Calculated properties

Crystal & System & Functional & Remark & Result \\
\hline
bare Ru(0001) & reaction [C6H4FN]H* + Ru(EtCp)2 → [C6H4FN]Ru(EtCp)* + EtCpH (Ru(EtCp)2 = bis(ethylcyclopentadienyl)ruthenium) at a full inhibitor layer of FC6H4NH2 (bound by FC6H4NH2 → C6H5NF* + ½ H2; 2.5 per nm²), less one molecule per cell,, 1.57 nm² cell, gas at 10 Pa & transition-state theory on r2SCAN+rVV10 & not checked against measurements; with estimated vibrations & log10 of the prefactor of the reaction from the adsorbed state in s⁻¹ (250 °C) 12.8; log10 of the rate constant of the reaction from the adsorbed state in s⁻¹ (250 °C) -12.6 \\
a-HfO₂ with an OH site density of 6.7 sites/nm² & reaction [C6H6N]* + Hf(NO3)4 → NO3* + [C6H6N]Hf(NO3)3 at a full inhibitor layer of aniline (bound by aniline + OH* → C6H6N* + H2O; 4.2 per nm²), less one molecule per cell,, A = 1.19 nm², P = 10 Pa & transition-state theory on r2SCAN+rVV10 & not checked against measurements; from a constrained structure, not a true saddle; one patch of a glass that a learned potential made; with estimated vibrations & log10 of the prefactor of the reaction from the adsorbed state in s⁻¹ (250 °C) 10.1; log10 of the rate constant of the reaction from the adsorbed state in s⁻¹ (250 °C) 1.7 \\
amorphous MoO₃ with an OH density of 4.1 nm⁻², as a model of native Mo oxide & reaction Ru(tmm)(CO)3 → Ru(tmm)(CO)2* + CO (Ru(tmm)(CO)3 = tricarbonyl(trimethylenemethane)ruthenium) at a full inhibitor layer of (dimethylamino)trimethylsilane (bound by SiMe3(NMe2) + H* → SiC3H9* + C2H7N; 2.7 per nm²), A = 1.46 nm², P = 10 Pa & transition-state theory on r2SCAN+rVV10 & not checked against measurements; one patch of a glass that a learned potential made; with estimated vibrations & log10 of the prefactor of the reaction from the adsorbed state in s⁻¹ (250 °C) 14.0; log10 of the rate constant of the reaction from the adsorbed state in s⁻¹ (250 °C) -5.4; log10 of the reverse rate constant in s⁻¹ (250 °C) 9.9; log10 of the reaction probability per collision (250 °C) -19.1 \\
bare Cu(111) slab & reaction [C2H5O]* + HfCl4 → Cl* + [C2H5O]HfCl3 at a full inhibitor layer of ethanol (bound by EtOH → C2H5O* + ½ H2; 4.7 per nm²), A = 1.48 nm², P = 10 Pa & transition-state theory on r2SCAN+rVV10 & not checked against measurements; a lower path may exist; from a constrained structure, not a true saddle; the top may be a constrained point on the way into the layer; with estimated vibrations & log10 of the prefactor of the reaction from the adsorbed state in s⁻¹ (250 °C) 12.7; log10 of the rate constant of the reaction from the adsorbed state in s⁻¹ (250 °C) 9.8 \\
pristine NiAl(110) & reaction HfCl4 → HfCl3* + Cl* at a full inhibitor layer of butanethiol (bound by BuSH → C4H9S* + ½ H2; 6.5 per nm²), A = 0.92 nm², P = 10 Pa & transition-state theory on r2SCAN+rVV10 & not checked against measurements; an inhibitor lifts off the surface, over an unknown barrier; from a constrained structure, not a true saddle; includes a rearrangement of the surface; its electronic state is in doubt; the inhibitors move aside, over an unknown barrier; with estimated vibrations & log10 of the prefactor of the reaction from the adsorbed state in s⁻¹ (250 °C) 12.5; log10 of the rate constant of the reaction from the adsorbed state in s⁻¹ (250 °C) -17.3 \\
Si(100)-(2×1), with one OH and one H on each dimer, and every OH on the same side of the row & reaction O-H* + HfCp(NMe2)3 → O-Hf(NMe2)3* + CpH (HfCp(NMe2)3 = (cyclopentadienyl)tris(dimethylamido)hafnium), 1.18 nm² cell, gas at 10 Pa & transition-state theory on r2SCAN+rVV10 & this method missed its lab check on sticking probabilities; a higher saddle may lie on the way; a lower path may exist; with estimated vibrations & log10 of the prefactor of the reaction from the adsorbed state in s⁻¹ (250 °C) 13.6; log10 of the rate constant of the reaction from the adsorbed state in s⁻¹ (250 °C) 4.3 \\
bare Mo(110) slab & reaction [C5H4N]* + Mo(cht)(CO)3 → [C5H4N]Mo(cht)(CO)2* + CO (Mo(cht)(CO)3 = tricarbonyl(cycloheptatriene)molybdenum) at a full inhibitor layer of pyridine (bound by pyridine → C5H4N* + ½ H2; 4.6 per nm²), A = 1.54 nm², P = 10 Pa & transition-state theory on r2SCAN+rVV10 & not checked against measurements; a higher saddle may lie on the way; from a constrained structure, not a true saddle; with estimated vibrations & log10 of the prefactor of the reaction from the adsorbed state in s⁻¹ (250 °C) 9.7 \\
a-SiO₂ with an OH site density of 4.1 sites/nm² & reaction Mo(MeCp)(CO)2(NO) → Mo(MeCp)(CO)(NO)* + CO (Mo(MeCp)(CO)2(NO) = dicarbonyl(methylcyclopentadienyl)(nitrosyl)molybdenum) at a full inhibitor layer of bis(dimethylamino)dimethylsilane (bound by SiMe2(NMe2)2 + H* → SiC4H12N* + C2H7N; 2.1 per nm²), less one molecule per cell,, A = 1.45 nm², P = 10 Pa & transition-state theory on r2SCAN+rVV10 & not checked against measurements; one patch of a glass that a learned potential made; the reference layer relaxed to a lower form; the slab has a lower form; with estimated vibrations & log10 of the prefactor of the reaction from the adsorbed state in s⁻¹ (250 °C) 12.0; log10 of the rate constant of the reaction from the adsorbed state in s⁻¹ (250 °C) -7.7 \\